| Crystal | Space group | Case | Method | Result | measured |
|---|---|---|---|---|---|
| GeSiO4 | P-421m | - | PBEsol | lattice parameter a 4.309 Å; c 5.576 Å; density 5.285 g/cm³; ⟨d_NN⟩ 1.794 Å; shortest interatomic distance d_min 1.777 Å | - |
| BaCaAl4 | Pmmm | - | PBE | lattice parameter a 4.534 Å; b-axis length 4.778 Å; c 7.845 Å | - |
| AsSb3STe2Se3 | Cm, No. 8 | Ti_Sb (next to 2 S, 2 Se and 1 Te), 1 in 9 | PBEsol | lattice parameter a 14.22 Å; b-axis length 3.913 Å; c 9.597 Å; mean dopant-site bond length (CN = 5) 2.649 Å; relative change in mean atomic volume -2.869 % | - |
| Se | P3121 | - | PBE+D3(BJ) | lattice parameter a 4.042 Å; c 5.133 Å | a = 4.364, c = 4.959 Å (gray, hexagonal) |
| AlInGaPSb2 | C222_1, No. 20 | - | PBEsol | lattice parameter a 6.041 Å; b-axis length 18.06 Å; c 6.034 Å; density 4.905 g/cm³; ⟨d_NN⟩ 2.556 Å; shortest interatomic distance d_min 2.415 Å | - |
| Sr6AlGaN6 | P-6 | - | r²SCAN | lattice parameter a 7.585 Å; c 5.389 Å | - |
| MoSi2-type Hf2Cu | I4/mmm | - | PBEsol | lattice parameter a 3.137 Å; c 11.02 Å; density 12.88 g/cm³; ⟨d_NN⟩ 2.805 Å; shortest interatomic distance d_min 2.805 Å | a = 3.17, c = 11.133 Å (MoSi2 type) |
| wurtzite zinc monoselenide | - | - | PBEsol | lattice parameter a 3.980 Å; c 6.540 Å; density 5.345 g/cm³; ⟨d_NN⟩ 2.441 Å; shortest interatomic distance d_min 2.441 Å | a = 4, c = 6.54 Å (wurtzite, 300 K), density 5.26 g/cm³ (wurtzite, 300 K) |
| Sc3GaAlN5 | Cm | - | r²SCAN | lattice parameter a 10.27 Å; b-axis length 3.101 Å; c 7.547 Å | - |
| TaPt3 | Pmmn, No. 59 | Zn_Pt (site 2 of 2), 4.17% Zn | r²SCAN | lattice parameter a 4.605 Å; b-axis length 5.565 Å; c 4.874 Å; mean dopant-site bond length (CN = 12) 2.785 Å; relative change in mean atomic volume -0.193 % | - |
| W3MoS4Te4 | Pm, No. 6 | Br_S (site 2 of 4), 1 in 8 | r²SCAN+D3(BJ) | lattice parameter a 6.082 Å; b-axis length 3.319 Å; c 13.64 Å; mean dopant-site bond length (CN = 3) 2.599 Å; relative change in mean atomic volume 2.192 % | - |
| Ge2SiN4 | Pm, No. 6 | Sb_Si (site 1 of 2), 25% Sb | PBE | lattice parameter a 8.132 Å; b-axis length 3.117 Å; c 8.045 Å; mean dopant-site bond length (CN = 4) 2.077 Å; relative change in mean atomic volume 4.652 % | - |
| TiNb2MoSi8 | C222 | In substituting for Si (next to 1 Mo, 3 Nb, 9 Si and 1 Ti), 1 in 16 | r²SCAN | lattice parameter a 8.404 Å; b-axis length 8.675 Å; c 4.791 Å; mean dopant-site bond length (CN = 14) 2.898 Å; relative change in mean atomic volume 2.812 % | - |
| Sn2S3Se | C2/m | - | r²SCAN+D3(BJ) | lattice parameter a 13.75 Å; b-axis length 3.703 Å; c 12.81 Å; density 4.770 g/cm³; ⟨d_NN⟩ 2.581 Å; β angle of the conventional unit cell 118.2 ° | - |
| Ge3Bi2Te6 | Cm, No. 8 | B_Ge (site 2 of 3), 1 in 9 | rVV10 | lattice parameter a 7.463 Å; b-axis length 4.307 Å; c 22.16 Å; mean dopant-site bond length (CN = 3) 2.233 Å; relative change in mean atomic volume -0.746 % | - |
| SnGeSi2O8 | Immm, No. 71 | Al_Si, 25% Al | PBEsol | lattice parameter a 5.799 Å; b-axis length 6.208 Å; c 6.317 Å; mean dopant-site bond length (CN = 6) 1.900 Å; relative change in mean atomic volume 1.811 % | - |
| InGaSe2 | P-3m1, No. 164 | - | PBE+D3(BJ) | lattice parameter a 3.893 Å; c 32.82 Å; density 5.279 g/cm³; ⟨d_NN⟩ 2.572 Å; average interlayer spacing 8.206 Å | - |
| TiSi2C3 | P6_3mc, No. 186 | N_C (next to 1 Si and 3 Ti), 5.56% N | r²SCAN | lattice parameter a 3.140 Å; c 15.71 Å; mean dopant-site bond length (CN = 4) 1.941 Å; relative change in mean atomic volume -0.513 % | - |
| Co2PtNiSi4 | Pm, No. 6 | Al_Si (site 1 of 4), 12.5% Al | r²SCAN | lattice parameter a 5.205 Å; b-axis length 3.265 Å; c 5.938 Å; mean dopant-site bond length (CN = 8) 2.507 Å; relative change in mean atomic volume 0.918 % | - |
| fcc Ir | Fm-3m | Cu substituting for Ir, 1 in 27 | PBEsol | lattice parameter a 3.827 Å; mean dopant-site bond length (CN = 12) 2.707 Å; relative change in mean atomic volume -0.462 % | - |
| Li6MgCl8 | I4/mmm, No. 139 | Co_Li, 1 in 12 | PBEsol | lattice parameter a 7.162 Å; c 10.12 Å; mean dopant-site bond length (CN = 6) 2.476 Å; relative change in mean atomic volume -1.169 % | - |
| LaFeSi | P4/nmm, No. 129 | - | PBEsol | lattice parameter a 4.046 Å; c 7.033 Å | a = 4.052, c = 7.179 Å (Cu2Sb type) |
| Ti2NbN3 | I4/mmm | Mo substituting for Nb, 1 in 5 | PBEsol | lattice parameter a 3.017 Å; c 12.78 Å; mean dopant-site bond length (CN = 6) 2.157 Å; relative change in mean atomic volume -0.491 % | - |
| VFeN2 | P-4m2 | W substituting for V, 1 in 8 | PBEsol | lattice parameter a 3.072 Å; c 4.232 Å; mean dopant-site bond length (CN = 4) 1.950 Å; relative change in mean atomic volume 1.095 % | - |